First-principles data

With r2SCAN ΔSCF, we obtain for a Sc–N defect pair (Sc_Mg–N_O) in MgO (charge 0, atom: Mg with 1 N at 2.10 Å and 5 O at 2.12 to 2.13 Å, 2.1 Å from the defect) (remark: such values missed their lab check, which had only other elements; the frozen core may make Mg's shifts 10 to 20% too large) a Mg 2p core-electron binding energy shift (ΔCEBE) relative to the pristine lattice of -0.47 eV, an initial-state component of the magnesium 2p XPS chemical shift, referenced to the defect-free host of -0.36 eV and a final-state contribution to the Mg 2p core-level shift relative to the perfect crystal of -0.11 eV.
Calculations on a Cu–Mg defect pair (Cuᵢ–Mg_Al) in α-Al₂O₃ [R3̄c] (charge 0, atom: Mg with 6 O at 1.94 to 2.09 Å, 1 Cu at 2.15 Å and 1 Al at 2.48 Å, part of the defect) with PBEsol ΔSCF on r2SCAN geometries (remark: such values missed their lab check, which had only other elements; the frozen core may make Mg's shifts 10 to 20% too large) yield a Mg 2p binding energy minus that of magnesium substituting for aluminum in charge state -1 of 0.42 eV.
With r2SCAN ΔSCF, we obtain for a Ta–Mg defect pair (Ta_Hf–Mg_Hf) in ZrHfO₄ [Pc] (polar orthorhombic phase, Hf and Zr in alternate (001) planes, charge -1, atom: Mg with 7 O at 2.05 to 2.49 Å, part of the defect) (remark: such values missed their lab check, which had only other elements; the frozen core may make Mg's shifts 10 to 20% too large) a Mg 2p binding energy minus that of magnesium substituting for hafnium in charge state -2 of 0.22 eV, an initial-state Mg 2p binding-energy shift with respect to the Mg_Hf defect with charge -2 of 0.21 eV and a core-hole screening contribution to the Mg 2p binding-energy shift with respect to substitutional Mg_Hf with charge -2 of 0.01 eV.
With PBEsol ΔSCF on r2SCAN geometries, we obtain for a Mg–Mg defect pair (Mg_Si–Mg_Si) in beta-Si₃N₄ (charge -2, atom: Mg with 4 N at 1.92 to 2.04 Å, part of the defect) (remark: such values missed their lab check, which had only other elements; the frozen core may make Mg's shifts 10 to 20% too large) a Mg 2p binding energy minus that of magnesium substituting for silicon in charge state -2 of 0.51 eV.
With r2SCAN ΔSCF, we obtain for a Mg–B defect pair (Mg_Ga–B_Ga) in GaAs (charge -1, atom: Mg with 4 As at 2.54 to 2.56 Å, part of the defect) (remark: such values missed their lab check, which had only other elements; one k-point can split like atoms by about 0.3 eV; the frozen core may make Mg's shifts 10 to 20% too large) a Mg 2p binding energy minus that of magnesium substituting for gallium in charge state -1 of 0.07 eV, an initial-state Mg 2p binding-energy shift with respect to the Mg_Ga defect with charge -1 of 0.07 eV and a core-hole screening contribution to the Mg 2p binding-energy shift with respect to substitutional Mg_Ga with charge -1 of 0.00 eV.
With PBEsol ΔSCF on r2SCAN geometries, we obtain for a Ti–Mg defect pair (Ti_Hf–Mg_Hf) in monoclinic HfO₂ [P2₁/c] (charge 0, atom: Mg with 7 O at 2.03 to 2.40 Å, part of the defect) (remark: such values missed their lab check, which had only other elements; the frozen core may make Mg's shifts 10 to 20% too large) a Mg 2p binding energy minus that of magnesium substituting for hafnium in charge state -2 of 0.54 eV.
Calculations on Mg on B's site next to a vacancy of B in h-BN [P63/mmc] (at the measured lattice, charge -2, atom: Mg with 4 N at 1.89 to 2.47 Å, part of the defect) with r2SCAN ΔSCF (remark: such values missed their lab check, which had only other elements; the frozen core may make Mg's shifts 10 to 20% too large) yield a Mg 2p binding energy minus that of magnesium substituting for boron in charge state -1 of 0.06 eV, an initial-state Mg 2p binding-energy shift with respect to the Mg_B defect with charge -1 of 0.00 eV and a core-hole screening contribution to the Mg 2p binding-energy shift with respect to substitutional Mg_B with charge -1 of 0.06 eV.